At the r2SCAN level, LaRuAl [Pnma] shows a ħω_p (intraband, unscreened) of 3.59 eV, a lowest of the three principal unscreened plasma energies of 3.04 eV, an energy of the lowest-lying plasmon of 13.93 eV, a LSPR quality factor −ε′/ε″ (λ = 633 nm) of 0.10, a solar absorptance of an opaque sample of 39 % and a luminous transmittance of a 10 nm thick film of 19 %.